Simulation summary

Ni2Ga3Ge in Fd-3m; PBE; lattice constant a: 11.24 Å
Sr2TiSnO6 in Fm-3m, #225; PBEsol; lattice constant a: 7.961 Å; density: 5.764 g/cm³; mean distance to the nearest neighbour: 2.126 Å; shortest distance from Ti to its first shell of neighbours: 1.942 Å; longest distance from Ti to its first shell of neighbours: 1.942 Å
TaW3S6Te2 in P3m1, #156; PBE+D3(BJ); lattice constant a: 3.231 Å; lattice constant c: 25.29 Å; density: 8.572 g/cm³; mean distance to the nearest neighbour: 2.484 Å; shortest distance from S to its first shell of neighbours: 2.405 Å; longest distance from S to its first shell of neighbours: 2.430 Å
Pb2HfTiO6 in Fm-3m, #225; r2SCAN; lattice constant a: 8.052 Å; density: 9.373 g/cm³; mean distance to the nearest neighbour: 2.150 Å
GeSiCSn in P3m1; rev-vdW-DF2; lattice constant a: 3.293 Å; lattice constant c: 23.14 Å; density: 5.306 g/cm³; mean distance to the nearest neighbour: 2.216 Å
Mg5Zn2O7 in C2/m, #12, uniaxial [010] strain of +4.5%; r2SCAN; lattice constant a: 9.350 Å; lattice constant b: 4.411 Å; lattice constant c: 6.599 Å; density: 4.490 g/cm³; mean distance to the nearest neighbour: 2.078 Å; shortest distance from O to its first shell of neighbours: 2.072 Å
CdZnMn4O8 in F222, #22; PBEsol; lattice constant a: 8.014 Å; lattice constant b: 8.169 Å; lattice constant c: 9.591 Å; density: 5.560 g/cm³; mean distance to the nearest neighbour: 1.923 Å; shortest distance from O to its first shell of neighbours: 1.896 Å
Fe6GaBi in P-6m2, #187, spin polarisation off; PBE; lattice constant a: 5.316 Å; lattice constant c: 4.103 Å; density: 10.15 g/cm³; mean distance to the nearest neighbour: 2.467 Å
Ga2Al3PSb4 in R3m, #160, ε_biax = +2% in the (0001) plane; r2SCAN; lattice constant a: 4.344 Å; lattice constant c: 51.72 Å; density: 4.352 g/cm³; mean distance to the nearest neighbour: 2.594 Å; shortest distance from Ga to its first shell of neighbours: 2.651 Å; longest distance from Ga to its first shell of neighbours: 2.661 Å
CsLuS2O8 in C2/m, #12, ε_biax = +1% in the (100) plane; PBE; lattice constant a: 9.344 Å; lattice constant b: 5.471 Å; lattice constant c: 8.896 Å; density: 3.651 g/cm³; mean distance to the nearest neighbour: 1.693 Å; shortest distance from Cs to its first shell of neighbours: 3.340 Å
PbSiC2 in R3m, #160; PBE; lattice constant a: 3.419 Å; lattice constant c: 17.04 Å; density: 7.490 g/cm³; mean distance to the nearest neighbour: 1.983 Å; shortest distance from Si to its first shell of neighbours: 1.844 Å; longest distance from Si to its first shell of neighbours: 2.047 Å
Y3InN4 in R-3m, #166, uniaxial [0001] strain of -0.8%; r2SCAN; lattice constant a: 3.448 Å; lattice constant c: 32.78 Å; density: 6.456 g/cm³; mean distance to the nearest neighbour: 2.407 Å; shortest distance from Y to its first shell of neighbours: 2.395 Å; longest distance from Y to its first shell of neighbours: 2.441 Å